According to DFT (r2SCAN), RbRhS2 (P-3m1) has an electron effective mass of 0.46 m0.

At the PET-OMAD-S (machine-learned potential) level, Ti$_2$Hg (I4/mmm) (remark: without LO-TO splitting) shows a maximum zone-center phonon frequency (no LO-TO splitting) of 256 1/cm.

At the DSH level, Zn$_2$TiO$_4$ (Pbam) shows a calculated smallest valence-to-conduction band gap at the same k-point of 4.975 eV. Experiment gives Zn2TiO4 (cubic inverse spinel, Fd-3m) an optical gap of 3.56 eV (direct Tauc plot, phase assigned within multiphase powder, diffuse reflectance Tauc plot).

At the DFT (r2SCAN) level, Ga$_2$AlP$_3$ (I-4m2) shows a calculated VBM–CBM gap of 1.90 eV.

According to DFT (r2SCAN), B20 MnGe has a wavenumber of the lowest-lying optical phonon at the Brillouin zone centre (negative if imaginary) of 112.7 1/cm.

According to DFT (r2SCAN), In$_2$GaAs$_2$Sb (P3m1) (+1.6% [0001] uniaxial strain) has a cell volume per atom of 29.0 Å^3/atom.

At the PET-OMat-S (machine-learned potential) level, SrHOI (P6$_3$mc) (at 6 GPa) shows a cell volume per atom of 20.1 Å^3/atom.

At the DFT (r2SCAN) level, Sr2AsBr (R-3m) shows a wavenumber of the lowest-lying optical phonon at the Brillouin zone centre (negative if imaginary) of 65.31 1/cm, a ⟨ε$_∞$⟩ of 5.093 and a directionally averaged long-wavelength refractive index of 2.257.

According to DFT (PBEsol), In$_2$SeBr$_4$ (I4/mmm) has a calculated VBM–CBM gap of 0.70 eV.

According to DFT-LDA, BaIr (R-3m) has an average DOS within approximately ±0.2 eV of the Fermi level of 1.422 states/eV per atom, an average Fermi velocity of 2.552 10⁵ m/s, a directionally averaged bare plasma frequency of 3.071 eV, a free-carrier plasma energy in the ab plane of 3.417 eV, a directionally averaged resistivity–mean free path product of 18.03 10⁻¹⁶ Ω m² and a (ρλ)_ab of 13.43 10⁻¹⁶ Ω m².

According to SevenNet-0 (machine-learned potential), In$_3$AlN$_3$P (P3m1) (remark: without LO-TO splitting) has a maximum zone-center phonon frequency (no LO-TO splitting) of 506 1/cm.

At the hybrid DFT (HSE06) level, Ta$_2$W$_2$Mo (C2/m) shows an E$_f$ of -0.10 eV per atom.